Calculated properties

Compound; Case; Theory; Remark; Gibbs energy change under standard-state conditions at 25 °C [kJ mol⁻¹]
the aqueous conversion of [In(C4H5NO4)(H2O)3]⁺ (octahedral, singlet, ligand bound by 1 amine N and 2 carboxyl O) to [In(C4H6NO4)(OH)(H2O)4]⁺ (octahedral, singlet, ligand bound by 1 carboxyl O, protonated at amine N); "balanced by liquid water; ligand, in any protonation state: L-aspartate"; ωB97M-V/SMD//B3LYP-D4 with 12 explicit outer waters and a learned potential's vibrations; "not checked against measurements; unsure by about 10 kJ/mol"; 16.0
aqueous conversion of [Cu(C3H4N2)2]⁺ (linear, singlet, ligand bound by 2 ring N, protonated at ring N ×2) to [Cu(C3H4N2)2(H2O)]⁺ (T-shaped, singlet, ligand bound by 2 ring N, protonated at ring N ×2); "balanced by liquid water; ligand, in any protonation state: pyrazole"; LC-ωPBE-D3(BJ)/SMD//B3LYP-D4 with no outer waters; not checked against measurements; 11.8
the aqueous conversion of [Ba(NO3)(H2O)8]⁺ (distorted capped square antiprismatic, singlet, ligand bound by 1 O) to [Ba(NO3)(H2O)6]⁺ (dodecahedral, singlet, ligand bound by 2 O); "balanced by liquid water; ligand, in any protonation state: nitrate"; LC-ωPBE-D3(BJ)/SMD//B3LYP-D4 with no outer waters; not checked against measurements; -22.9
aqueous conversion of [Hf(HPO4)(H2O)6]²⁺ (dodecahedral, singlet, ligand bound by 2 phosphoryl O, protonated at phosphoryl O) to [Hf(HPO4)(H2O)7]²⁺ (tricapped trigonal prismatic, singlet, ligand bound by 2 phosphoryl O, protonated at phosphoryl O); "balanced by liquid water; ligand, in any protonation state: phosphate"; r2SCAN-D4/SMD//B3LYP-D4 with no outer waters; not checked against measurements; 29.1
aqueous conversion of [GaCl(H2O)5]²⁺ (octahedral, singlet) to [GaCl(H2O)4]²⁺ (trigonal bipyramidal, singlet); balanced by liquid water; r2SCAN-D4/SMD//B3LYP-D4 with no outer waters; not checked against measurements; 31.0
aqueous conversion of [WO(C3H4O3)(OH)2(H2O)] (distorted octahedral, singlet, ligand bound by 1 alcohol O and 1 carboxyl O) to [WO2(C3H5O3)(OH)(H2O)] (octahedral, singlet, ligand bound by 1 alcohol OH and 1 carboxyl O, protonated at coordinated alcohol O); "balanced by liquid water; ligand, in any protonation state: L-lactate"; PBE0-D3(BJ)/SMD//B3LYP-D4 with no outer waters; not checked against measurements; 14.5
aqueous conversion of [Cu(C3H6NO2)(H2O)] (T-shaped, singlet, ligand bound by 1 amine N and 1 carboxyl O) to [Cu(C3H6NO2)(H2O)2] (T-shaped, singlet, ligand bound by 1 amine N); "balanced by liquid water; ligand, in any protonation state: β-alaninate"; ωB97M-V/SMD//B3LYP-D4 with no outer waters; not checked against measurements; 13.3
aqueous conversion of [Si(C6H4NO2)(OH)4]⁻ (octahedral, singlet, ligand bound by 1 carboxyl O and 1 ring N) to [SiO(C6H4NO2)(OH)2]⁻ (tetrahedral, singlet, ligand bound by 1 carboxyl O); "balanced by liquid water; ligand, in any protonation state: picolinate"; ωB97M-V/SMD//B3LYP-D4 with no outer waters; not checked against measurements; 4.5
aqueous conversion of [La(NO3)(H2O)7]²⁺ (square antiprismatic, singlet, ligand bound by 1 O) to [La(NO3)(H2O)7]²⁺ (capped square antiprismatic, singlet, ligand bound by 2 O); ligand, in any protonation state: nitrate; PBE0-D3(BJ)/SMD//B3LYP-D4 with no outer waters; not checked against measurements; -6.3
aqueous conversion of [Zn(HS)(H2O)4]⁺ (distorted trigonal bipyramidal, singlet) to [Zn(HS)(H2O)3]⁺ (tetrahedral, singlet); "balanced by liquid water; ligand, in any protonation state: sulfide"; PBE0-D3(BJ)/SMD//B3LYP-D4 with no outer waters; not checked against measurements; -3.3
aqueous conversion of [TiF2(H2O)4]²⁺ (octahedral, singlet) to [TiF2(H2O)5]²⁺ (pentagonal bipyramidal, singlet); balanced by liquid water; ωB97M-V/SMD//B3LYP-D4 with 12 explicit outer waters and a learned potential's vibrations; "not checked against measurements; unsure by about 10 kJ/mol"; 5.0
aqueous conversion of [RuF5(OH)]³⁻ (octahedral, doublet) to [RuF5(OH)]³⁻ (octahedral, quartet); -; LC-ωPBE-D3(BJ)/SMD//B3LYP-D4 with no outer waters; not checked against measurements; 64.1
aqueous conversion of [Fe(C2H3O2)(H2O)5]⁺ (octahedral, quintet, ligand bound by 1 carboxyl O) to [Fe(C2H3O2)(H2O)4]⁺ (octahedral, quintet, ligand bound by 2 carboxyl O); "balanced by liquid water; ligand, in any protonation state: acetate"; ωB97M-V/SMD//B3LYP-D4 with 12 explicit outer waters and a learned potential's vibrations; "not checked against measurements; unsure by about 10 kJ/mol"; 3.0
aqueous conversion of [Co(CH3S)(H2O)5]⁺ (octahedral, quartet, ligand bound by 1 thiol S) to [Co(CH3S)(H2O)4]⁺ (trigonal bipyramidal, quartet, ligand bound by 1 thiol S); "balanced by liquid water; ligand, in any protonation state: methanethiolate"; ωB97M-V/SMD//B3LYP-D4 with no outer waters; not checked against measurements; 5.4
aqueous conversion of [Zn(C2H3O2)2(H2O)4] (octahedral, singlet, ligand bound by 2 carboxyl O) to [Zn(C2H3O2)2(H2O)2] (octahedral, singlet, ligand bound by 4 carboxyl O); "balanced by liquid water; ligand, in any protonation state: acetate"; ωB97M-V/SMD//B3LYP-D4 with no outer waters; not checked against measurements; -11.4
aqueous conversion of [TiF(OH)4]⁻ (trigonal bipyramidal, singlet) to [TiOF(OH)2(H2O)]⁻ (trigonal bipyramidal, singlet); balanced by liquid water; r2SCAN-D4/SMD//B3LYP-D4 with no outer waters; not checked against measurements; 13.4
aqueous conversion of [Hg(CH3N5)(OH)(H2O)2]⁺ (distorted seesaw, singlet, ligand bound by 1 ring N, protonated at ring N) to [Hg(CH3N5)(OH)(H2O)]⁺ (T-shaped, singlet, ligand bound by 1 ring N, protonated at ring N); "balanced by liquid water; ligand, in any protonation state: 5-aminotetrazolate"; PBE0-D3(BJ)/SMD//B3LYP-D4 with no outer waters; not checked against measurements; -8.1
the aqueous conversion of [Zr(C6H5O7)(OH)(H2O)4] (square antiprismatic, singlet, ligand bound by 1 alcohol O and 2 carboxyl O, protonated at carboxyl O) to [Zr(C6H5O7)(OH)(H2O)3] (capped octahedral, singlet, ligand bound by 1 alcohol O and 2 carboxyl O, protonated at carboxyl O); "balanced by liquid water; ligand, in any protonation state: citrate"; LC-ωPBE-D3(BJ)/SMD//B3LYP-D4 with no outer waters; not checked against measurements; -12.5
aqueous conversion of [Sn(C6H4O2)(OH)2(H2O)2] (octahedral, singlet, ligand bound by 2 phenolic O) to [Sn(C6H4O2)(OH)2(H2O)] (trigonal bipyramidal, singlet, ligand bound by 2 phenolic O); "balanced by liquid water; ligand, in any protonation state: catecholate"; PBE0-D3(BJ)/SMD//B3LYP-D4 with no outer waters; not checked against measurements; 13.5
aqueous conversion of [Ti(PO4)(OH)3(H2O)]²⁻ (distorted octahedral, singlet, ligand bound by 2 phosphoryl O) to [Ti(PO4)(OH)3]²⁻ (trigonal bipyramidal, singlet, ligand bound by 2 phosphoryl O); "balanced by liquid water; ligand, in any protonation state: phosphate"; LC-ωPBE-D3(BJ)/SMD//B3LYP-D4 with no outer waters; not checked against measurements; -5.8
aqueous conversion of [Zn(NH3)2(H2O)4]²⁺ (octahedral, singlet) to [Zn(NH3)2(H2O)2]²⁺ (tetrahedral, singlet); balanced by liquid water; ωB97M-V/SMD//B3LYP-D4 with no outer waters; not checked against measurements; -2.7
aqueous conversion of [Cd(C2H8N2)(H2O)4]²⁺ (octahedral, singlet, ligand bound by 2 amine N) to [Cd(C2H8N2)(H2O)2]²⁺ (tetrahedral, singlet, ligand bound by 2 amine N); "balanced by liquid water; ligand, in any protonation state: ethylenediamine"; PBE0-D3(BJ)/SMD//B3LYP-D4 with no outer waters; not checked against measurements; 15.5
aqueous conversion of [TeO(OH)2(H2O)] (seesaw, singlet) to [Te(OH)4] (seesaw, singlet); balanced by liquid water; r2SCAN-D4/SMD//B3LYP-D4 with no outer waters; not checked against measurements; -2.0
the aqueous conversion of [Ga(NH2OH)(OH)(H2O)4]²⁺ (octahedral, singlet, ligand bound by 1 O on N, protonated at amine N) to [Ga(NH2OH)(OH)(H2O)3]²⁺ (trigonal bipyramidal, singlet, ligand bound by 1 O on N, protonated at amine N); "balanced by liquid water; ligand, in any protonation state: hydroxylamine"; ωB97M-V/SMD//B3LYP-D4 with no outer waters; not checked against measurements; 24.3
aqueous conversion of [Hf(C3H4O3)(OH)2(H2O)3] (pentagonal bipyramidal, singlet, ligand bound by 1 alcohol O and 1 carboxyl O) to [Hf(C3H5O3)(OH)3(H2O)] (octahedral, singlet, ligand bound by 1 alcohol OH and 1 carboxyl O, protonated at coordinated alcohol O); "balanced by liquid water; ligand, in any protonation state: L-lactate"; PBE0-D3(BJ)/SMD//B3LYP-D4 with no outer waters; not checked against measurements; -21.7
the aqueous conversion of [Ce(NH3)(OH)(H2O)7]³⁺ (capped square antiprismatic, singlet) to [Ce(NH3)(OH)(H2O)6]³⁺ (square antiprismatic, singlet); balanced by liquid water; r2SCAN-D4/SMD//B3LYP-D4 with no outer waters; not checked against measurements; -7.7
aqueous conversion of [MoO2(C6H6O7)(OH)]⁻ (distorted octahedral, singlet, ligand bound by 1 alcohol O and 2 carboxyl O, protonated at carboxyl O ×2) to [MoO2(C6H6O7)(OH)(H2O)]⁻ (octahedral, singlet, ligand bound by 1 alcohol O and 1 carboxyl O, protonated at carboxyl O ×2); "balanced by liquid water; ligand, in any protonation state: citrate"; PBE0-D3(BJ)/SMD//B3LYP-D4 with no outer waters; not checked against measurements; 10.9
aqueous conversion of [Ta(O2)2(OH)(H2O)3] (distorted dodecahedral, singlet, ligand bound by 4 O) to [Ta(HO2)(O2)(OH)2(H2O)] (pentagonal bipyramidal, singlet, ligand bound by 3 O and 1 OH, protonated at coordinated O); "balanced by liquid water; ligand, in any protonation state: peroxide"; r2SCAN-D4/SMD//B3LYP-D4 with no outer waters; not checked against measurements; 2.3
aqueous conversion of [CeF3(H2O)3] (distorted octahedral, doublet) to [CeF3(H2O)4] (pentagonal bipyramidal, doublet); balanced by liquid water; LC-ωPBE-D3(BJ)/SMD//B3LYP-D4 with no outer waters; not checked against measurements; 10.4
the aqueous conversion of [Ge(C6H4O2)(OH)2(H2O)] (trigonal bipyramidal, singlet, ligand bound by 2 phenolic O) to [Ge(C6H4O2)(OH)2] (tetrahedral, singlet, ligand bound by 2 phenolic O); "balanced by liquid water; ligand, in any protonation state: catecholate"; r2SCAN-D4/SMD//B3LYP-D4 with no outer waters; not checked against measurements; 14.0
aqueous conversion of [Co(C2H3N3)2(H2O)4]²⁺ (octahedral, quartet, ligand bound by 2 ring N, protonated at ring N ×2) to [Co(C2H3N3)2(H2O)3]²⁺ (trigonal bipyramidal, quartet, ligand bound by 2 ring N, protonated at ring N ×2); "balanced by liquid water; ligand, in any protonation state: 1,2,4-triazole"; ωB97M-V/SMD//B3LYP-D4 with no outer waters; not checked against measurements; 21.4
aqueous conversion of [Ga(C4H5NO2)(OH)(H2O)4]²⁺ (octahedral, singlet, ligand bound by 1 carbonyl O, protonated at amide N) to [Ga(C4H4NO2)(H2O)5]²⁺ (octahedral, singlet, ligand bound by 1 amide N); "balanced by liquid water; ligand, in any protonation state: succinimidate"; LC-ωPBE-D3(BJ)/SMD//B3LYP-D4 with no outer waters; not checked against measurements; -10.4